Calculated properties

- molybdenum (3 1 0) [Im-3m, cubic], unreconstructed, vicinal to (110): GGA-PBEsol (remark: not checked against measurements) work function 3.95 eV [experiment: work function 4.13 eV ((310) face, relative to emitter average, field emission)]
- two layers of pseudomorphic Nb on W(110): r2SCAN+rVV10 (remark: the added element's arrangement is assumed) work function 4.84 eV
- diplatinum silicide (1 1 0) [I4/mmm, tetragonal], outer planes as cut: Si/Pt2/Si/Pt2 at depths of 0.0/1.4/2.8/4.2 Å, axes: 4.0 × 4.0 × 6.0 Å: optB88-vdW//rev-vdW-DF2 (remark: not checked against measurements) work function 4.64 eV [experiment: Pt2Si (I4/mmm): work function 5.6 eV]
- tantalum trialuminide (2 1 3) [I4/mmm, tetragonal], outer planes as cut: Ta/Al/Al/Al at depths of 0.0/0.4/0.7/1.1 Å, axes: 3.8 × 3.8 × 8.6 Å: rev-vdW-DF2 (remark: not checked against measurements) work function 4.12 eV [experiment: Al3Ta (phase not stated): work function 3 eV (1500 K, approximate)]